First-principles data

[r2SCAN+rVV10] non-crystalline SiO₂ carrying 4.1 Si-CH₃ moieties per nm², etch step (*O)2Si(CH3)2 + HF(g) + HF(g) → (*O)2SiF(CH3) + CH4(g) + HF(g) (HF replacing CH3, with a second HF as the proton's relay), central Si with r(Si–O) = 1.64, 1.65 Å and r(Si–C) = 1.84, 1.85 Å before reaction, scissile bond 1.85 Å, A_cell = 1.45 nm² (remark: this method missed its lab check on barriers; may include the release of crowding strain; one patch of a glass that a learned potential made; one site of one small amorphous model): reaction barrier measured from the adsorbed initial state = 1.97 eV, transition-state energy minus the sum of the isolated reactant energies = 1.02 eV, E_a,rev (from adsorbed products) = 3.25 eV
[optB88-vdW//r2SCAN+rVV10] Cl-terminated Si(100)-(2×1), one Cl per surface dimer atom, reaction Cl* + SiH3Me → H* + SiH2MeCl (SiH3Me = methylsilane), 1.18 nm² periodic slab model (remark: r2SCAN+rVV10 missed its lab check on barriers): energy barrier with respect to the adsorbed state = 1.44 eV, transition-state level, with the zero of energy at the separated reactants = 1.18 eV